Computed values

With AM05, we obtain for LiBeAs (P4/nmm) a computed energy band gap of 0.9 eV.

Calculations on zinc blende gallium arsenide (F-43m) (-1.5% equibiaxial strain in (111)) with HSE06@PBE yield a computed energy band gap of 1.2 eV. When unstrained GaAs (F-43m) is measured, the band gap is 1.42 eV (298 K, direct).

With HSE06@PBE, we obtain for magnesium aluminate spinel (Fd-3m) (uniaxial [001] strain of -3%, laterally clamped) a computed energy band gap of 7.4 eV.

Calculations on GeC (R-3m) (+3% uniaxial strain along [1-100], other dimensions held) with r²SCAN+D3(BJ) yield a computed energy band gap of 0.6 eV.